Computed values

crystal, space group, system, theory, remark, result
Ge, #227, "N substituting for Ge at the (111) coherent twin boundary, charge state +1, relative to its bulk site", HSE06 on r²SCAN geometries (VASP), not checked against measurements, "site energy (1.2 Å from the fault's middle, in hexagonal stacking) -0.024 eV; site energy (2.1 Å from the fault's middle, in cubic stacking) -0.036 eV"
Si, #227, "Pb substituting for Si at the (111) coherent twin boundary, charge state 0, relative to its bulk site", r²SCAN (VASP), not checked against measurements, "site energy (1.2 Å from the fault's middle, in hexagonal stacking) -0.077 eV; site energy (2.0 Å from the fault's middle, in cubic stacking) -0.016 eV; site energy (4.3 Å from the fault's middle, in cubic stacking) 0.007 eV; site energy (5.1 Å from the fault's middle, in cubic stacking) 0.002 eV; site energy (7.5 Å from the fault's middle, in cubic stacking) 0.000 eV"
intermetallic Al₃Sc, #221, "W substituting for Sc at the (111) coherent twin boundary, reflection twin, referenced to its site in the bulk", RPBE on rescaled r²SCAN geometries (VASP), not checked against measurements; the reference site may not be converged, "site energy (0.0 Å from the fault's middle, beside 12 Al) 0.025 eV; site energy (2.3 Å from the fault's middle, beside 12 Al) -0.101 eV"
AlP, F-43m, "interstitial Cu at the intrinsic stacking fault on (111), charge +1, relative to its lowest site in the bulk on the polar fault's lower-energy side", HSE06 on r²SCAN geometries (VASP), not checked against measurements; uncertain by about 0.005 eV from the potential step across the fault, "site energy (2.7 Å from the fault's middle towards the cation face, beside 3 P) 0.262 eV; site energy (5.2 Å from the fault's middle towards the cation face, beside 4 P) -0.003 eV"
SiC, P63mc, "As on Si's site at the stacking fault (4,1) on (0001), 4H polytype, Zhdanov numbers counted towards the Si face, charge +1, relative to its cubic site in the bulk on the polar fault's lower-energy side", r²SCAN (VASP), not checked against measurements; uncertain by about 0.005 eV from the potential step across the fault, "site energy (0.3 Å from the fault's middle towards the cation face, in cubic stacking) 0.089 eV; site energy (2.2 Å from the fault's middle towards the anion face, in cubic stacking) 0.021 eV; site energy (2.8 Å from the fault's middle towards the cation face, in hexagonal stacking) 0.134 eV; site energy (4.7 Å from the fault's middle towards the anion face, in cubic stacking) -0.004 eV; site energy (10.4 Å from the fault's middle towards the cation face, in hexagonal stacking) 0.068 eV"
Al, Fm-3m, "Os on Al's site at the coherent twin boundary on (111), relative to its site in the bulk", PBEsol on rescaled r²SCAN geometries (VASP), not checked against measurements; the reference site may not be converged, "site energy (0.0 Å from the fault's middle, in hexagonal stacking) 0.004 eV; site energy (2.3 Å from the fault's middle, in cubic stacking) 0.231 eV; site energy (4.6 Å from the fault's middle, in cubic stacking) -0.017 eV"
gallium phosphide GaP, #216, "antimony on a gallium site at an antiphase domain boundary lying on (110), laterally shifted from the ideal geometry, q = 0, referenced to the corresponding bulk site", HSE06 on r²SCAN geometries (VASP), not checked against measurements; the reference site may not be converged, "site energy (0.9 Å from the fault's middle, beside 3 P and 1 Ga) -0.831 eV; site energy (2.9 Å from the fault's middle, beside 4 P) -0.496 eV"
gallium arsenide GaAs, #216, "titanium on a gallium site at an antiphase domain boundary lying on (110), laterally shifted from the ideal geometry, q = +1, referenced to the corresponding bulk site", PBEsol on rescaled r²SCAN geometries (VASP), not checked against measurements, "site energy (0.9 Å from the fault's middle, beside 1 Ga and 3 As) 0.629 eV; site energy (3.0 Å from the fault's middle, beside 4 As) -0.030 eV"